formula & space group & functional & remark & result \\
\hline
triclinic Cs$_{2}$OSb$_{2}$Te$_{3}$ & No. 1 & MS0 & - & hole mass (harmonic mean over directions) 1.101 m_e \\
orthorhombic cesium rubidium palladium hydride (CsRbPdH$_{4}$) & No. 47 & DFT-PBEsol & doubtful & hole mass (harmonic mean over directions) 0.732 m_e \\
tetragonal As$_{2}$Ca$_{4}$CsRb$_{3}$Sb$_{2}$ & No. 107 & DFT (LDA) & doubtful & hole mass (harmonic mean over directions) 0.876 m_e \\
monoclinic Hf$_{2}$SSe$_{5}$Sn & No. 8 & r²SCAN+D3(BJ) & - & hole mass (harmonic mean over directions) 0.534 m_e \\
ordered Ba$_{0.5}$Ca$_{0.5}$InAlTe$_{4}$ & P422 & TASK & - & hole mass (harmonic mean over directions) 0.667 m_e \\
monoclinic CdSSe$_{5}$Zn$_{5}$ & No. 6 & DFT-PBEsol & - & hole mass (harmonic mean over directions) 0.243 m_e; shear modulus (Hill average) 26.43 GPa; Young's modulus (Hill average) 69.71 GPa; Poisson's ratio (Hill average) 0.319; longitudinal speed of sound in a polycrystal 4.336 km/s \\
GaTaO4 & Cmmm & DFT-PBEsol & - & hole mass (harmonic mean over directions) 1.761 m_e; shear modulus (Hill average) 100.9 GPa; Young's modulus (Hill average) 260.4 GPa; Poisson's ratio (Hill average) 0.290; longitudinal speed of sound in a polycrystal 6.525 km/s \\
monoclinic lithium thallium bromide (Li$_{3}$Tl$_{2}$Br$_{5}$) & No. 12 & HSEsol & - & hole mass (harmonic mean over directions) 0.599 m_e \\
rhombohedral INaSrTe & No. 160 & DFT-PBEsol & - & hole mass (harmonic mean over directions) 0.788 m_e; shear modulus (Hill average) 9.77 GPa; Young's modulus (Hill average) 25.06 GPa; elastic constant C11 37.77 GPa; elastic constant C12 13.55 GPa \\
CaMg5N4 & C2 & HLE16 & doubtful & hole mass (harmonic mean over directions) 0.653 m_e \\
AgAlSeTe & I212121 & DFT-r2SCAN & - & hole mass (harmonic mean over directions) 0.488 m_e; shear modulus (Hill average) 17.13 GPa; Young's modulus (Hill average) 46.20 GPa; Poisson's ratio (Hill average) 0.348; longitudinal speed of sound in a polycrystal 3.781 km/s \\
monoclinic BiSSbTe$_{2}$ & No. 8 & r²SCAN+D3(BJ) & - & hole mass (harmonic mean over directions) 0.239 m_e \\
tetragonal cesium strontium fluoride (Cs$_{2}$SrF$_{4}$) & No. 139 & MS1 & doubtful & hole mass (harmonic mean over directions) 6.001 m_e \\
orthorhombic ClCuS$_{2}$ & No. 20 & r²SCAN+D3(BJ) & - & hole mass (harmonic mean over directions) 1.220 m_e; highest zone-centre vibration of the computed cell 665.4 cm⁻¹ \\
rhombohedral barium titanium sulfide & No. 167 & DFT-r2SCAN & doubtful: the gap is so narrow that the bands may be inverted & hole mass (harmonic mean over directions) 1.097 m_e \\
cubic cesium potassium iridium hydride (Cs$_{2}$KIrH$_{6}$) & No. 225 & r²SCAN+rVV10 & doubtful & hole mass (harmonic mean over directions) 7.653 m_e \\
orthorhombic Cd$_{3}$MgS$_{2}$Te$_{2}$ & No. 42 & DFT-r2SCAN & - & hole mass (harmonic mean over directions) 0.350 m_e; highest zone-centre vibration of the computed cell 316.4 cm⁻¹; energy of mixing from MgCd3Te4 and MgCd3S4 in the I-42m structure 41.02 meV/atom \\
hexagonal francium manganese bromide (FrMnBr$_{3}$) & No. 194 & DFT-r2SCAN & not the ground state; doubtful & hole mass (harmonic mean over directions) 1.287 m_e \\
MgSnSe3 & R-3 & MS-PBEl & - & hole mass (harmonic mean over directions) 0.649 m_e \\
triclinic GaGeKS$_{3}$Se & No. 1 & DFT-PBEsol & - & hole mass (harmonic mean over directions) 1.051 m_e; shear modulus (Hill average) 9.11 GPa; Young's modulus (Hill average) 23.89 GPa; Poisson's ratio (Hill average) 0.311; longitudinal speed of sound in a polycrystal 3.269 km/s \\
tetragonal indium gallium telluride (InGaTe$_{5}$) & No. 82 & DFT (LDA) & - & hole mass (harmonic mean over directions) 0.258 m_e; shear modulus (Hill average) 19.41 GPa; Young's modulus (Hill average) 46.37 GPa; highest zone-centre vibration of the computed cell 215.3 cm⁻¹; Poisson's ratio (Hill average) 0.195; longitudinal speed of sound in a polycrystal 2.824 km/s \\
rhombohedral cesium potassium sulfide (CsKS) & No. 166 & TASK & doubtful & hole mass (harmonic mean over directions) 3.790 m_e \\
orthorhombic CuGeNO & No. 59 & DFT-HSE06 & doubtful & hole mass (harmonic mean over directions) 0.751 m_e \\
K2IBr3 & C2/m & DFT-r2SCAN & doubtful & hole mass (harmonic mean over directions) 3.073 m_e \\